DFT results

Calculations on a sheet of Mo2S2SeTe (space group Pm) (1 layer) with MACE-MPA-0+D3(BJ) (machine-learned potential) yield a cleavage energy Ecl of 0.5 J/m2.
With SevenNet-l3i5+D3(BJ) (machine-learned potential), we obtain for a nanosheet of BaSe2O5 (space group C2/c, #15) (2 monolayers) a cleavage energy Ecl of 0.4 J/m2.
With r²SCAN+D3(BJ), we obtain for a nanosheet of ordered Hf0.5Zr0.5SSe (space group Pm, #6) (2 monolayers) a cleavage energy Ecl of 0.4 J/m2.
Calculations on a nanosheet of UO2F2 (space group R-3m, #166) (thickness 1 layer) with r²SCAN+D3(BJ) yield a cleavage energy Ecl of 0.2 J/m2.